DFT results

Task: estimate the r2SCAN ΔSCF result for an O atom (neighbours Ga at 1.84 Å (which has 4 O), Zn at 2.00 Å (4 O), Zn at 2.03 Å (4 O), Zn at 2.04 Å (5 O)) in amorphous mixed oxide of indium, gallium and zinc in the atomic proportions 1:3:6 (defect-free, quenched sample 1) (remark: not checked against measurements; a learned potential made the glass).
Answer: core-level O 1s binding-energy shift (relative to its element's mean in the defect-free film) 0.08 eV

Q: What does r²SCAN give for an O atom (bonded to 3 In and 1 Ga; 3.51 Å from the defect) at interstitial H (charge +1; as a hydroxyl; nearest metals Ga at 2.5 Å, Zn at 2.6 Å, Zn at 2.7 Å, In at 2.7 Å and Zn at 3.1 Å) in amorphous InGaZnO4 (remark: not checked against measurements; a learned potential made the glass; without the cell's charged background, about 0.2 eV higher per unit of positive charge; with the core hole its sign may differ)?
A: The initial-state O 1s binding-energy shift (relative to its element's mean in the defect-free film) is -0.15 eV and the initial-state O 1s binding-energy shift (relative to the same atom without the defect) is 0.03 eV.

Task: estimate the ωB97M-V//ωB97X-D3(BJ) result for the gas-phase DEA reaction SnOI2 + e⁻ → SnI2⁻ + O (remark: not checked against measurements).
Answer: thermochemical threshold energy at 0 K 0.51 eV

Task: estimate the B2GP-PLYP-D3(BJ)//ωB97X-D3(BJ) result for the gas-phase dissociative electron attachment e⁻ + SiH2MeCl → SiH2Cl⁻ + CH3 (remark: not checked against measurements).
Answer: thermochemical threshold energy at 0 K 2.06 eV

Q: What does scalar-relativistic r2SCAN give for a pair of neutral Ag and Hf atoms in vacuum (lowest electronic state found)?
A: The highest occupied orbital energy (1.5 Å apart) is -3.72 eV, the highest occupied orbital energy (1.6 Å apart) is -3.55 eV, the highest occupied orbital energy (1.8 Å apart) is -3.36 eV, the highest occupied orbital energy (2 Å apart) is -3.37 eV, the highest occupied orbital energy (2.2 Å apart) is -3.43 eV and the highest occupied orbital energy (2.4 Å apart) is -3.77 eV.

Q: What does r²SCAN give for Sc at the Σ11 (113)[1-10] symmetric tilt grain boundary in fcc Rh (substituting for Rh 2.3 Å from the boundary plane, one solute atom per 0.84 nm²) (remark: this method missed its lab check)?
A: The segregation energy from a substitutional site in bulk Rh (negative if bound) is 0.02 eV.

Task: estimate the optB86b-vdW on r2SCAN geometries result for vacancy-mediated Zn diffusion in hafnium nitride (Fm-3m, cubic) (on Hf's site, paired with a vacancy of Hf) (remark: not checked against measurements).
Answer: solute-vacancy binding energy (positive if they attract) 0.11 eV

Q: What does r2SCAN on HSE06 geometries give for the vacancy-Ge pair (Va_O–Ge_Si) in alpha-quartz silica (charge +1, spin 1/2, about C1 symmetry, nucleus: Si with 4 O at 1.61 to 1.62 Å, 3.2 Å from the atom with the most spin) (remark: this charge is never the stable one; the isotropic part lacks core polarization)?
A: The isotropic ²⁹Si hyperfine coupling a is -25.5 MHz and the axial ²⁹Si hyperfine coupling b (A∥ = a + 2b) is -2.25 MHz.

Task: estimate the ωB97X-D3(BJ) result for the gas-phase abstraction Si(CH3)3(N(CH3)2) + CH3 → Si(CH2)(CH3)2(N(CH3)2) + CH4.
Answer: activation entropy at 298 K and 1 bar (from separated reactants, doublet path) -131.2 J/(mol K) and zero-point contribution to the activation enthalpy (from separated reactants, doublet path) -2.4 kJ/mol

Q: What does RPBE//rev-vdW-DF2 give for the reaction cyclo[C(CH2CH3)CH2CH2CH2CH]* → cyclo[C(CH2CH3)CH2CH2CHCH]* + H* on Ni/Si-terminated NiSi(010) (axes b < a < c)?
A: The activation barrier from the adsorbed reactant is 1.39 eV and the energy of the transition state relative to the gas-phase reactant is 1.00 eV.

Task: estimate the scalar-relativistic r2SCAN result for a pair of neutral Ge and I atoms in vacuum (lowest electronic state found).
Answer: energy of the next electron configuration found above the lowest (0.3 Å apart) 0.18 eV, energy of the next electron configuration found above the lowest (0.35 Å apart) 0.93 eV, energy of the next electron configuration found above the lowest (0.45 Å apart) 0.79 eV, energy of the next electron configuration found above the lowest (0.5 Å apart) 0.93 eV, energy of the next electron configuration found above the lowest (0.6 Å apart) 0.12 eV and energy of the next electron configuration found above the lowest (0.7 Å apart) 0.05 eV

Q: What does HSE give for wurtzite GaN doped with 20.8% B on the cation sites (stress-free, one quasi-random Ga38B10N48 cell) (remark: not checked against measurements)?
A: The lattice constant a is 3.044 Å and the lattice constant c is 5.029 Å.

Task: estimate the HSE06 on r2SCAN geometries result for a Zn atom (bonded to 4 O; 3.35 Å from the defect) at interstitial H (charge +1; as a hydroxyl; nearest metals Zn at 2.5 Å, Zn at 2.6 Å, Ga at 2.7 Å, In at 2.7 Å and In at 2.9 Å) in amorphous In-Ga-Zn oxide (In:Ga:Zn = 2:2:1) (remark: such values missed their lab check; a learned potential made the glass).
Answer: quadrupole coupling C_Q of ⁶⁷Zn -20.2 MHz

Q: What does RPBE//rev-vdW-DF2 give for Ta(NH)F5* → Ta(HF)NF4* on the N-terminated ε-TaN(10-11) surface (remark: this method puts whole depositions too far uphill)?
A: The reaction energy (each species adsorbed separately) is 1.02 eV.

Task: estimate the LC-ωPBE-D3(BJ)/SMD//B3LYP-D4 result for the aqueous cleavage of the Si-N bond of Si(CH3)(OH)2-NHSiH3 (a cluster model of SiCN) by H3PO4 (3 further explicit waters, etchant at 1 mol/L, associative path) (remark: this method missed its lab check; ωB97M-V's Si-N barriers are far below those from measured etch rates).
Answer: Gibbs energy barrier at 25 °C (largest rise from the reactants or any minimum reached first) 44.5 kJ/mol and log10 of the Eyring rate per bond in s⁻¹ (25 °C, 1 mol/L of etchant) 5.0

Task: estimate the ωB97M-V//ωB97X-D3(BJ) result for the gas-phase dissociation ZrCl3(OMe) → ZrCl2(OMe) + Cl (remark: not checked against measurements).
Answer: bond dissociation energy at 0 K 4.98 eV

Q: What does optB88-vdW//rev-vdW-DF2 give for surface-bound PO on silicon-terminated C54-TiSi2(111) (remark: the same calculation in rev-vdW-DF2 missed its lab check)?
A: The formation energy (against H2O(g), PH3(g) and H2(g)) is -1.02 eV.

Q: What does r2SCAN+rVV10 give for one N2 molecule in amorphous SiBCN (hydrogen content 8 at.%, cell composition Si28B24N54C8H10) (at one cell's lowest site, centred 2.71 Å from the nearest atom of the undisturbed glass, closest contact N to H 2.45 Å, at rest) (remark: the glass is a bond-switching model; for the intact gas, which may also react with the glass)?
A: The Bader charge of the molecule is -0.05 e, the bond length in the molecule is 1.114 Å, the largest displacement of an atom of the glass is 0.07 Å and the strain energy of the glass is 0.01 eV.

Q: What does r2SCAN+rVV10 give for benzotriazole adsorbed on hydroxylated anatase TiO2(001), with 4.7 terminal OH per nm² (coverage 0.78 per nm², intact) (remark: not checked against measurements; the real surface's reconstruction is left out)?
A: The adsorption energy (negative if bound) is -1.14 eV.

Q: What does ωB97M-V without VV10//ωB97X-D3(BJ) give for gaseous B(vinyl)2 (name: divinylboron) (remark: not checked against measurements)?
A: The mean static electronic polarizability is 13.4 Å³.

Task: estimate the DD-PBE0 on HSE06 geometries result for a substitutional C impurity at the O site (C_O) in sapphire (alumina) (charge -1, spin 1/2, about C2 symmetry, nucleus: O with 4 Al at 1.85 to 1.96 Å, 2.73 Å from the atom with the most spin, mean of 2 alike).
Answer: isotropic ¹⁷O hyperfine coupling a -31.3 MHz, axial ¹⁷O hyperfine coupling b (A∥ = a + 2b) -5.50 MHz, quadrupole coupling eQVzz/h of ¹⁷O 2.32 MHz and net spin on the atom (in its Voronoi cell) 0.039 electrons

Q: What does HSE give for Cu on Ti's site in cubic SrTiO3 (Pm-3m) (remark: this charge state isn't settled)?
A: The distance from the Cu atom to its nearest neighbour, O (charge +1) is 1.89 Å, the displacement of the Cu atom from the lattice site (charge +1) is 0.00 Å, the distance from the Cu atom to its nearest neighbour, O (charge 0) is 1.94 Å, the displacement of the Cu atom from the lattice site (charge 0) is 0.05 Å, the distance from the Cu atom to its nearest neighbour, O (charge -1) is 1.99 Å and the displacement of the Cu atom from the lattice site (charge -1) is 0.00 Å.

Q: What does r2SCAN+rVV10 give for the tetragonal P42/nmc phase of Hf0.5Zr0.5O2 with Y (6.25% of cation sites) and Ce (3.12% of cation sites), charge-balanced by vacancies on 1.56% of the O sublattice (stress-free, one quasi-random Zr15Hf14Y2CeO63 cell) (remark: this method missed its lab check)?
A: The mean static permittivity (at fixed strain) is 42.9, the lowest principal static permittivity (at fixed strain) is 22.0, the middle principal static permittivity (at fixed strain) is 45.4 and the highest principal static permittivity (at fixed strain) is 61.4.

Q: What does RPBE ΔSCF on r2SCAN+rVV10 geometries give for a surface Mo atom (bonded to H and 10 Mo, and to N of the adsorbate; 0.1 Å above the adsorbate-free surface's top heavy atom) beside the adsorbed product of the step NH3 → NH2* + H* (NH3 dissociates at a bond to H) on clean (110) surface of molybdenum (coverage 0.89 per nm²) (remark: the product may have lower forms)?
A: The core-level Mo 3d5/2 binding energy (from the Fermi level, calibrated to one measured line) is 227.87 eV and the core-level Mo 3d5/2 binding-energy shift (relative to the substrate's own line) is -0.03 eV.

Task: estimate the rev-vdW-DF2//r2SCAN+rVV10 result for the reaction GeH4(g) → GeH3* + H* (dissociative adsorption) at the two atoms of one dimer (bare Si and bare Si) on clean (2×1)-reconstructed Si0.5Ge0.5(001) (2.46 nm² cell) (remark: not checked against measurements; one random arrangement of the alloy).
Answer: adsorption energy before reaction (negative if bound) -0.32 eV and reaction energy (from the separated reactants to the product) -2.06 eV

Q: What does r2SCAN+rVV10 give for the reaction O-H* + (O)2Hf(NEtMe)2* → (O)3Hf(NEtMe)* + HNEtMe (later ligand exchange; following O-H* + Hf(NEtMe)4 → O-Hf(NEtMe)3* + HNEtMe and then O-H* + O-Hf(NEtMe)3* → (O)2Hf(NEtMe)2* + HNEtMe; the grafted Hf is bonded to three O of the surface) on hydroxylated monoclinic HfO2(001) with 7.6 bridging OH/nm² (1.06 nm² cell) (remark: may be largely strain)?
A: The zero-point correction to the reaction energy (to the separated products) is 0.00 eV.

Task: estimate the HSE06 ΔSCF on r2SCAN+rVV10 geometries result for GaN(0001) with 0.75 ML NH2 and 0.25 ML NH3 together capping every top Ga atom (remark: its lab check passed, but had no case like this; the slab has an unscreened polarization field; its calibration, in a metal, may not carry over).
Answer: core-level Ga 2p3/2 binding energy (interior line, about 6 Å deep, from the vacuum level, calibrated to one measured line) 1121.00 eV

Q: What does r2SCAN+rVV10 give for the reaction B-N + H2 → B-H + H-N of one molecule with one B-N bond in amorphous sp²-bonded BN (at one 1.45 Å bond picked as typical, with the attacked B bonded to 3 N, and the leaving N to 3 B at angles of 116° and 130° to the bond, with the molecule beside it, before it reacts) (remark: the glass is a bond-switching model)?
A: The Bader charge of the attacked B is 2.28 e, the Bader charge of the leaving N is -2.28 e, the Bader charge of the molecule's attacking H is 0.03 e and the Bader charge of the transferred H is -0.05 e.

Q: What does rev-vdW-DF2 on r2SCAN+rVV10 geometries give for Fe adatom on a free-standing 1T-PtS2 monolayer with a nearest-neighbour S divacancy across the layer, one vacancy in the top and one in the bottom face (remark: not checked against measurements; the empty opening is metastable; leaving the opening costs more)?
A: The barrier to pass through the sheet from where it lands is 0.73 eV.

Q: What does TASK on r2SCAN geometries give for heavily P-doped 4H-SiC (P6_3mc) with 2.08% substitution on the Si sublattice (1.0×10²¹ cm⁻³) (periodic array of neutral dopants, site beside 4 C (quasi-cubic), at the undoped r2SCAN lattice, site symmetry 3m, no spin-orbit coupling) (remark: not checked against measurements; another form is close in energy, and other methods may prefer it)?
A: The Fermi level above the conduction band edge (undoped host with as many electrons in rigid bands) is 0.380 eV and the density of states at the Fermi level (undoped host with as many electrons in rigid bands) is 6.1e+21 per eV per cm³.

Task: estimate the ωB97M-V//PBE0-D3(BJ) in PySCF result for the gas-phase reaction Al(CH3CH(CH3)O)(N(CH3)2)2 → Al(CH3CH(CH2)O)(N(CH3)2) + HN(CH3)2 (remark: this method missed its lab check on main-group barriers; the saddle lies below the separated products).
Answer: activation enthalpy at 298 K (one step) 162.8 kJ/mol

Task: estimate the r2SCAN+rVV10//rev-vdW-DF2 result for the reaction C2H5* + O* → CH3CH* + OH* on Ru(10-11) (remark: the same calculation in rev-vdW-DF2 missed its lab check).
Answer: activation barrier from the separately adsorbed reactants 1.30 eV